Computed values

[ωB97M(2)//PBE0-D3(BJ)] gas-phase reaction AsCl3 + HF → AsFCl2 + HCl (remark: not checked against measurements; the barrier from the reactants' complex may be much higher): activation enthalpy at 298 K (one step, from separated reactants) = 108.9 kJ/mol